Q: What does r²SCAN+rVV10//rev-vdW-DF2 give for the reaction Rh(hfac)(CO)2(g) → RhF3(s) + 4 C(s) + CHF3(g) + 2 CO2(g) (hfac: hexafluoroacetylacetonate) (remark: this method missed its lab check, putting depositions too far uphill)?
A: The electronic reaction energy ΔE_r is -2.92 eV, the Gibbs free energy of reaction at 200 °C and 1 bar partial pressure of each gas is -3.97 eV, the Gibbs free energy of reaction at 300 °C and 1 bar partial pressure of each gas is -4.17 eV and the Gibbs free energy of reaction at 400 °C and 1 bar partial pressure of each gas is -4.37 eV.

Q: What does optB88-vdW//r²SCAN+rVV10 give for the reaction [CH3S]* + HfCl4 → Cl* + [CH3S]HfCl3 at a full inhibitor layer of methanethiol (bound by MeSH → CH3S* + ½ H2; 6.3 per nm²) on bare Ru(0001) slab (1.57 nm² periodic slab model) (remark: not checked against measurements; a higher saddle may lie on the way; from a constrained structure, not a true saddle)?
A: The apparent barrier (transition state vs. separated reactants) is -0.25 eV and the activation barrier relative to the adsorbed state is 0.63 eV.

Q: What does PBEsol at r²SCAN's lattice give for the aluminum-vacancy pair (AlGa–VZn) in InGaZnO4 in P2/m (Ga and Zn ordered in rows, charge -2, C1 symmetry, local vibrational mode: the only one found about its light atoms, mainly a stretch of O-Al) (remark: its lab check passed, but had no case like this)?
A: The harmonic wavenumber ν̃ is 774 cm⁻¹.

Q: What does B2GP-PLYP-D3(BJ)//ωB97X-D3(BJ) give for the reaction MnO(OH)2(g) → Mn(OH)2(g) + O(g) (remark: not checked against measurements; the double hybrid and the other functionals disagree; spin-contaminated)?
A: The 0 K bond dissociation energy is 2.18 eV.

Task: estimate the HSE06 on r²SCAN geometries result for an O atom (bonded to 2 In and 2 Ga at 1.83 to 2.58 Å) in a-InGaO (In:Ga = 1:1) (sample 2, generated by quenching, no defect introduced) (remark: such values missed their lab check; a learned potential made the glass).
Answer: C_Q(¹⁷O) 3.91 MHz

Q: What does r²SCAN with semicore states give for an O atom (bonded to 2 Ga and 1 Zn at 1.82 to 1.92 Å) in a-GaZnO (Ga:Zn = 1:2) (sample 2, generated by quenching, no defect introduced) (remark: such values missed their lab check; a learned potential made the glass)?
A: The C_Q(¹⁷O) is 5.39 MHz.

Task: estimate the transition-state theory on r²SCAN+rVV10 result for the reaction SiMe3(NHSiMe3) → C6H18NSi2* + H* (by C-H scission; SiMe3(NHSiMe3) = hexamethyldisilazane) on bare Mo(110) slab (1.12 nm² supercell, gas pressure 10 Pa) (remark: this method missed its lab check on sticking probabilities; with estimated vibrations).
Answer: E_a(from adsorbed state, 250 °C) in the Arrhenius rate law 0.37 eV, log10(ν / s⁻¹) of the reaction out of the adsorbed state at 250 °C 13.5, base-10 logarithm of the unimolecular rate constant from the adsorbed state in s⁻¹ at 250 °C 10.0, log10 of the reverse rate constant in s⁻¹ at 250 °C -2.3 and log10 γ (γ = reaction probability per collision) at 250 °C -0.1

Task: estimate the optB88-vdW//r²SCAN+rVV10 result for the reaction O-H* + Ru(EtCp)2 → O-Ru(EtCp)* + EtCpH (Ru(EtCp)2 = bis(ethylcyclopentadienyl)ruthenium) at a full inhibitor layer of 1,3-diisopropylimidazol-2-ylidene (bound by IiPr + H* → C9H17N2*; 0.7 per nm²) on a-SiO2 slab with 4.1 surface OH per nm² (1.45 nm² periodic slab model) (remark: not checked against measurements; one patch of a glass that a learned potential made; the slab has a lower form).
Answer: apparent barrier (transition state vs. separated reactants) 0.59 eV, activation barrier relative to the adsorbed state 1.75 eV, ΔE, separated reactants → adsorbed products -0.21 eV and reaction energy to the fully separated products, referenced to the separated reactants 1.71 eV